Computed values

bare amorphous HfO2, reaction Hf(NMe2)4 → Hf(NMe2)3* + NMe2* (Hf(NMe2)4 = tetrakis(dimethylamido)hafnium), 1.19 nm² cell, gas at 10 Pa / transition-state theory on r2SCAN+rVV10 (remark: this method missed its lab check on sticking probabilities; one patch of a glass that a learned potential made; other bonds change too; the adsorbed molecule has a nearly broken bond) / lg(r_net / s⁻¹) per site, competing pathways excluded, T = 150 °C 4.1 / lg(r_net / s⁻¹) per site, competing pathways excluded, T = 250 °C 4.1 / lg(r_net / s⁻¹) per site, competing pathways excluded, T = 350 °C 4.0 / lg(r_net / s⁻¹) per site, competing pathways excluded, T = 450 °C 4.0